We ran r2SCAN on HSE06 geometries on the vacancy–germanium complex (V_N–Ge_Al) in aluminum nitride AlN (Q = +1, S = 1/2, point group ~Cs) and found that its summed spin population Σρ(Al) is 0.44 electrons, its summed spin population Σρ(Ge) is 0.22 electrons and its summed spin population Σρ(N) is 0.33 electrons.